First-principles data

We ran r2SCAN on Vac_Ca^0 in Ca6Ni2Ag intermetallic in Immm, no. 71 (Ca-rich growth conditions, 8l position at fractional coordinates 0, 0.3, 0.22) and found that its E_form is 1.17 eV.

We ran r2SCAN on a neutral Bi vacancy in YBiV2O8 in I-4m2 (Bi-rich) and found that its E_form is 8.42 eV.

When a neutral V vacancy in SrV4O10 in P-1 (site 2i at 0.46 0.38 0.34, V-rich) is calculated with r²SCAN+U, the E_form is 6.62 eV.

When Vac_Pd^0 in tetrapalladium sulfide (Pd4S) in P-421c, no. 114 (palladium chemical potential at its upper limit) is calculated with r2SCAN, the E_form is 0.65 eV.

When Va_C^0 in V3SiC in Cmcm, no. 63 (carbon chemical potential at its upper limit) is calculated with r2SCAN, the E_form is 1.70 eV.

When Vac_S^0 in AgCuAl2S4 (silver copper aluminum sulfide) in I-42m, no. 121 (sulfur chemical potential at its upper limit) is calculated with r2SCAN, the E_form is 3.06 eV.

We ran r2SCAN on a neutral Pt vacancy in PtGe2 in Pnnm (Pt-rich) and found that its E_form is 2.70 eV.

We ran r2SCAN on Vac_Mg^0 in huanzalaite (magnesium tungstate) (magnesium chemical potential at its upper limit) and found that its E_form is 10.09 eV.

When Vac_Ti^0 in Ti10Ga6C (titanium gallium carbide) in P-31m, no. 162 (Wyckoff position 2d (1/3, 2/3, 0.5), Ti-rich conditions) is calculated with r2SCAN, the E_form is 2.24 eV.

We ran r2SCAN on Vac_La^0 in LaFe9Si4 (lanthanum iron silicide) in I4/mcm, no. 140 (lanthanum chemical potential at its upper limit) and found that its E_form is 4.93 eV.

When Vac_Sr^0 in Sr4Ga2O7 (strontium gallium oxide) in P21/c, no. 14 (Wyckoff position 4e at (0.09, 0.21, 0.99), Sr-rich limit) is calculated with r2SCAN, the E_form is 8.27 eV.

When a neutral Ni vacancy in NiPdF6 in R-3 (Ni-rich) is calculated with r²SCAN+U, the E_form is 7.83 eV.

When Vac_O^0 in Ba3Ta4O12 (barium tantalum oxide) in Im-3m, no. 229 (oxygen chemical potential at its upper limit) is calculated with r2SCAN, the E_form is 7.13 eV.

When Vac_Sn^0 in Y2Rh3Sn5 intermetallic in Cmc21, no. 36 (lattice site 4a (0 0.21 0.24), μ_Sn at the Sn-rich limit) is calculated with r2SCAN, the E_form is 1.80 eV.

When a neutral Cu vacancy in CuCr2Se4 in Fd-3m (Cu-rich) is calculated with r2SCAN, the E_form is 1.15 eV.

When Vac_Ca^0 in Ca2Cu2Zn15 intermetallic in R-3m, no. 166 (calcium chemical potential at its upper limit) is calculated with r2SCAN, the E_form is 2.95 eV.

When Vac_Ba^0 in BaAgP3O9 in P212121, no. 19 (barium chemical potential at its upper limit) is calculated with r2SCAN, the E_form is 9.63 eV.

When Vac_Ru^0 in B2 ruthenium monosilicide (ruthenium chemical potential at its upper limit) is calculated with r2SCAN, the E_form is 2.09 eV.

When Vac_O^0 in Al10Ge2O19 in Cmc21, no. 36 (lattice site 4a (0 0.1 0.76), μ_O at the O-rich limit) is calculated with r2SCAN, the E_form is 3.51 eV.

We ran r2SCAN on Vac_Sr^0 in SrPdP (strontium palladium phosphide) in P63/mmc, no. 194 (strontium chemical potential at its upper limit) and found that its E_form is 4.37 eV.

When Vac_C^0 in YCoC2 (yttrium cobalt carbide) in Amm2, no. 38 (carbon chemical potential at its upper limit) is calculated with r2SCAN, the E_form is 1.62 eV.

When Vac_Mn^0 in Heusler Rh2MnSn in Fm-3m, no. 225 (manganese chemical potential at its upper limit) is calculated with r2SCAN, the E_form is 1.53 eV.

We ran r2SCAN on Vac_O^0 in ordered Sr0.5Ca0.5SnO3 in Pmn21, no. 31 (lattice site 2a (0 0.28 0.57), μ_O at the O-rich limit) and found that its E_form is 4.71 eV.

We ran r²SCAN+rVV10 on Vac_Ag^0 in silver indium telluride (AgInTe2) in I-42d, no. 122 (silver chemical potential at its upper limit) and found that its E_form is 0.43 eV.

We ran r2SCAN on Vac_Al^0 in Ta3Al2C (tantalum aluminum carbide) in P4132, no. 213 (aluminum chemical potential at its upper limit) and found that its E_form is 2.48 eV.

We ran r²SCAN+rVV10 on Vac_H^0 in C6H8CoO4 in C2/c, no. 15 (8f position, fractional coordinates 0.23, 0.2, 0.28, hydrogen-rich environment) and found that its E_form is 2.10 eV.

When a neutral O vacancy in CoMoTeO6 in P21212 (site 4c at 0.22 0.32 0.11, O-rich) is calculated with r²SCAN+U+rVV10, the E_form is 3.73 eV.

We ran r2SCAN on Vac_Zr^0 in Zr3Ge (zirconium germanide) in P42/n, no. 86 (at (0.03, 0.57, 0.24), Wyckoff 8g, in the Zr-rich regime) and found that its E_form is 2.70 eV.

We ran r2SCAN on Vac_Ir^0 in Y3Ir2Ge3 (yttrium iridium germanide) in Cmcm, no. 63 (iridium chemical potential at its upper limit) and found that its E_form is 1.93 eV.

We ran r²SCAN+rVV10 on a neutral Sc vacancy in Y3ScSb2 in Ibam (Sc-rich) and found that its E_form is 1.14 eV.

When Vac_Zn^0 in stannite CZTS (zinc chemical potential at its upper limit) is calculated with r2SCAN, the E_form is 2.15 eV.

We ran r²SCAN+rVV10 on Vac_Ag^0 in Ag2CdSnSe2S2 in Fmm2, no. 42 (silver chemical potential at its upper limit) and found that its E_form is 0.58 eV.